[DFT (r2SCAN)] ScHOSe [P21/m]: static εr = 16
[WC] Sc2N [P-3m1]: calculated energy band gap = 0.0 eV